low-density amorphous InGaZnO4 (5.24 g/cm³), O atom (bonded to 1 In, 1 Ga and 1 Zn; 3.63 Å from the defect) at an O vacancy holding one H (charge +1; as H on metal; the missing O was bonded to 2 Ga and 1 Zn; nearest metals Ga at 1.9 Å, Zn at 2.7 Å, Ga at 3.1 Å, Zn at 3.2 Å and Ga at 3.3 Å) by HSE06 on r2SCAN geometries (remark: such values missed their lab check; a learned potential made the glass) => ¹⁷O quadrupole coupling C_Q (eQV_zz/h) 6.38 MHz